DFT results

B3LYP run on BiTlSeTe (P-6m2) finished: calculated smallest direct gap = 1.556 eV
r2SCAN+rVV10 run on CrPt₄PdP (P4/mmm) finished: net moment = 0.49 μB per atom
DFT (LDA) run on TiFeCo4 (F-43m) finished: calculated band gap = 0.00 eV
DFT-PBEsol run on Sr₂PtAuGa₁₂ (I4/mmm) (remark: without LO-TO splitting) finished: top optical phonon = 246 cm⁻¹
DFT-PBEsol run on Hf₂FeIr₂CoGa₂ (P-4m2) finished: density of states within about 0.2 eV of the Fermi level = 0.337 states/eV per atom, spin polarisation near the Fermi level = -5.92 %, shear modulus (Hill average) = 75.31 GPa, Young's modulus (Hill average) = 202.1 GPa, elastic constant C11 = 328.9 GPa, elastic constant C12 = 128.2 GPa
DFT-r2SCAN run on AlSiSb (P3m1), (11-20) plane strained biaxially by +3% finished: volume = 27.5 Å³ per atom
r2SCAN+rVV10 run on C₁₄N₂H₆SeS (P1), at 3 GPa finished: calculated smallest direct gap = 1.755 eV
DFT-HSE06 run on SnGeSSe (Pm), sheared by +1.5% between the [100] and [001] axes finished: calculated smallest direct gap = 0.996 eV, hole mass (harmonic mean over directions) = 0.732 m_e